At the harmonic transition-state theory on rev-vdW-DF2 level, cyclo[C(C(C)(CH3))CHCHC(CH2)CHCH](ads) + O(ads) → cyclo[C(C(C)(CH2))CHCHC(CH2)CHCH](ads) + OH(ads) on Ru(0001) (remark: this method missed its lab check on barriers; the barrier may be too low, as DFT didn't follow the whole path) shows a log10 of the forward rate constant in s⁻¹ (200 °C, per site at unit coverages) of -2.1, a log10 of the forward rate constant in s⁻¹ (300 °C, per site at unit coverages) of 0.5, a log10 of the forward rate constant in s⁻¹ (400 °C, per site at unit coverages) of 2.4 and a log10 of the backward rate constant in s⁻¹ (300 °C, per site at unit coverages) of 7.1.
At the harmonic transition-state theory on r2SCAN+rVV10//rev-vdW-DF2 level, the dissociation of adsorbed MoO2 into adsorbed MoO and O on Si-precovered Mo(321) (16.2 Si atoms per nm²) (cell cross-section 1.11 nm^2) (remark: the same calculation in rev-vdW-DF2 missed its lab check on clean surfaces' barriers; the surface itself rearranges; the barrier may be far too high, as the path may not begin at the reactant's lowest pose; the saddle has no imaginary mode on a rigid slab) shows a log10 of the forward rate constant in s⁻¹ (200 °C) of -4.8, a log10 of the forward rate constant in s⁻¹ (300 °C) of -1.6 and a log10 of the forward rate constant in s⁻¹ (400 °C) of 0.7.
At the harmonic transition-state theory on RPBE//rev-vdW-DF2 level, the reaction CHCHCO* + O* → CCHCO* + OH* on Rh(111) shows a log10 of the forward rate constant in s⁻¹ (200 °C, per site at unit coverages) of -0.3, a log10 of the forward rate constant in s⁻¹ (300 °C, per site at unit coverages) of 2.1, a log10 of the forward rate constant in s⁻¹ (400 °C, per site at unit coverages) of 3.7 and a log10 of the backward rate constant in s⁻¹ (300 °C, per site at unit coverages) of 4.4.